Simulation summary

When the (10-10) surface of La3RhAg2In3 [P-62m] (6.5 Å film) is calculated with GGA-PBEsol (remark: doubtful), the density of states within about 0.2 eV of the Fermi level is 0.914 states/eV per atom.
We ran HSE on the (100) surface of In2 Ir2 Sr1 [P4/nmm] (film thickness 4.5 Å) and found that its density of states within about 0.2 eV of the Fermi level is 0.308 states/eV per atom.
When Al1 Bi1 S2 [P2/c] is calculated with rev-vdW-DF2, the density of states within about 0.2 eV of the Fermi level is 0.102 states/eV per atom.
When Al2 Ir1 [P-62m] is calculated with r²SCAN, the density of states within about 0.2 eV of the Fermi level is 0.219 states/eV per atom.
When the (100) surface of Ca8 Ga2 Si1 [C2/m] (film thickness 8.5 Å) is calculated with r²SCAN, the density of states within about 0.2 eV of the Fermi level is 0.912 states/eV per atom.
We ran optB86b-vdW on Ag1 Y4 Zn1 [P4/mmm] and found that its density of states within about 0.2 eV of the Fermi level is 1.421 states/eV per atom.
When the (001) surface of C4 Nb1 Zr4 [I4/m] (film thickness 7.0 Å) is calculated with HSE12s, the density of states within about 0.2 eV of the Fermi level is 0.344 states/eV per atom.
We ran HSEsol on the (001) surface of O1 Zr2 [Pnnm] (film thickness 9.6 Å) and found that its density of states within about 0.2 eV of the Fermi level is 0.540 states/eV per atom.